{"formula": "AlGa3S6", "sg": "Cm, no. 8", "xc": "PBE", "d_avg (S site to first-shell neighbours) [Å]": 2.407}
{"formula": "HfS4Zr", "sg": "P21/m, no. 11", "xc": "PBEsol", "d_avg (S site to first-shell neighbours) [Å]": 2.863}
{"formula": "ZrS2 (zirconium(IV) sulfide)", "sg": "P21/c, no. 14", "xc": "PBEsol", "d_avg (S site to first-shell neighbours) [Å]": 2.597}
{"formula": "HfS4Ti", "sg": "P21/m, no. 11", "xc": "r2SCAN", "d_avg (S site to first-shell neighbours) [Å]": 2.547}
{"formula": "GeHfS8SiSn", "sg": "P2, no. 3", "xc": "PBEsol", "d_avg (S site to first-shell neighbours) [Å]": 2.212}
{"formula": "Sn3CdS4", "sg": "C2/m", "xc": "rev-vdW-DF2", "d_avg (S site to first-shell neighbours) [Å]": 2.780}
{"formula": "MoNbS3", "sg": "P21/m, no. 11", "xc": "PBE", "d_avg (S site to first-shell neighbours) [Å]": 2.513}
{"formula": "GeHfS6Si", "sg": "P2, no. 3", "xc": "PBE", "d_avg (S site to first-shell neighbours) [Å]": 2.236}